First-principles data

With r²SCAN, we obtain for SnC [P6₃mc] a hole eff. mass (directional harmonic avg.) of 0.237 m₀.

Calculations on C₁₀H₈Br₂F₂N₂Pd [P1̄] with DFT-LDA (remark: doubtful) yield a hole eff. mass (directional harmonic avg.) of 3.423 m₀.